Task: estimate the r2SCAN result for Mg-doped InAlP2 (P-4m2, 3.12% of Al sites substituted, 3.4×10²⁰ cm⁻³) (atomically ordered alloy, regular array of charge-neutral dopants, local symmetry -42m, undoped lattice constants from r2SCAN) (remark: not checked against measurements).
Answer: avg. NN bond length at the Mg atom 2.503 Å, Mg offset from the regular lattice position 0.00 Å and mean nearest-neighbour distance at the substitution site in the pristine host 2.389 Å